DFT results

amorphous SiO2 with 4.1 OH/nm², band of the symmetric Si-O stretch of OH bonded to Si (mixed with the Si-O stretch of OH bonded to Si; one mode per cell), 1.5 nm² cell / DFT (PBEsol) (remark: such values missed their lab check in r2SCAN+rVV10; one small patch, and a learned potential made the glass) / harmonic vibrational frequency 876 cm-1